Calculated properties

Crystal	Space group	System	Theory	Remark	net magnetization [μB/atom]	experiment
PuGa	P4/mmm, no. 123	-	LDA	not the ground state	2.5	-
Co3Bi	I4/mmm, no. 139	-	WC	-	0.8	-
TaV3Au8	Immm	-	PBEsol	doubtful	0.0	-
FeWO4Cl	Pmmn	spins parallel	HSE06	-	0.7	-
Fe2Ru9Cu	P4/mmm	-	r²SCAN	doubtful	0.0	-
CsTiI3	P63/mmc, no. 194	biaxially strained by +2% in the (10-10) plane	PBEsol	-	0.3	-
Ti2Cu3	I4/mmm	+1% biaxial strain in the (001) plane, other dimensions held	HSE06	doubtful: the k-mesh, or the interpolation on it, may be too coarse	0.3	-
CsCrTe2	R3m, no. 160	-	MN15	-	0.8	-
NiAu	R-3m, no. 166	-	MS-B86bl	-	0.4	-
Ni3AuAl2	P6/mmm	on the lattice of Ni3AuIn2	r²SCAN	doubtful	0.1	-
PuOs2Sn2	I4/mmm, no. 139	-	HSE06	doubtful: it relaxed to a cell whose proportions differ from the given one's by over 8%	1.1	-
CoNiInSb	Pmma, no. 51	biaxially strained by -1.5% in the (100) plane	PBEsol	-	0.1	-
HfVBr6	P-31m, no. 162	parallel spin alignment	rev-vdW-DF2+SOC	-	0.4	-
Co2RuNi2Al5	P4mm, no. 99	uniaxially strained by -3% along [001]	PBEsol	-	0.0	-
Fe3Ir	P4/mmm	+3.6% biaxial strain in the (001) plane	r²SCAN	-	2.5	-
FePd4	I4/m, no. 87	parallel spin alignment	r²SCAN	-	0.9	-
MnAc2O4	I4/mmm	-	PBEsol	-	0.5	-
C15 PuPt2	-	-	HISS	-	1.7	-
manganese(II) sulfide	I-4m2, no. 119	-	LDA (VWN)	-	0.0	-
TaCoNiTi	F-43m, no. 216	-	r2SCAN+SOC	-	0.8	-
Fe3Co5Pd2	P3m1, no. 156	-	TPSS	-	1.7	-
Pt2NiZn	I4/mmm, no. 139	AFM, alternating (110) planes	HISS	-	0.0	-
CoNi3	P-6m2, no. 187	biaxially strained by +0.5% in the (0001) plane	r²SCAN	-	1.0	unstrained CoNi3 (Fm-3m): saturation moment per atom 0.9 μB (extrapolated to 0 K and infinite field, magnetic induction)
MgMnRu2	R-3m, no. 166	+3% biaxial strain in (0001), no Poisson relaxation	HSE06	-	0.3	-